Computed values

Formula	Space group	Case	Functional	Remark	Result
reaction Mo((CH3)3CN)2(N(CH3)2)2* → Mo(CH3C(CH2)(CH3)N)((CH3)3CN)(N(CH3)2)2* + H* on Mo(321) precovered with 3.0 N(CH3)2 per nm²	-	slab area 1.67 × 10⁻¹⁴ cm² per cell	rev-vdW-DF2	this method missed its lab check on clean surfaces' barriers; it binds differently on the clean surface	E_TS(covered) − E_TS(clean), both relative to the gas phase 4.01 eV
zinc-blende GaAs	F-43m	F on As's site, net spin 0 μB at charge +2 and 1 μB at charge +1	HSE06	one charge is never the lowest (negative U)	mass-weighted atomic displacement between the relaxed +2 and +1 charge states 5.21 amu^½ Å; maximum displacement of any atom between the q = +2 and q = +1 geometries 0.55 angstrom
the aqueous reaction CH3C(O)OOH + SiH(NH2)2(SiH3) → CH3COOH + SiH(NH2)2(OSiH3)	-	undissociated molecules at 1 mol/L in pure water, no explicit solvent	ωB97M-V/C-PCM//B3LYP-D4	checked against only a few measurements	reaction Gibbs energy Δ_rG at 25 °C -547.5 kJ/mol
gas-phase dissociative electron attachment e⁻ + MoO2H(iPr-amd) → MoO2H + iPr-amd⁻	-	iPr-amd: N,N'-diisopropylacetamidinato	r²SCAN-D4//ωB97X-D3(BJ)	not checked against measurements	0 K thermochemical limit for the reaction 2.71 eV